First-principles data

When Ta$_{2}$NbPSe$_{10}$ (Pmm2, orthorhombic) is calculated with hybrid DFT (HSE06), the calculated E$_{g}$ is 0.0 eV.

When lithium indate (P4/mmm, tetragonal) (at 5 GPa) is calculated with vdW-DF2, the lowest ω$_{opt}$(Γ) (< 0 if imaginary) is -419.1 cm⁻¹.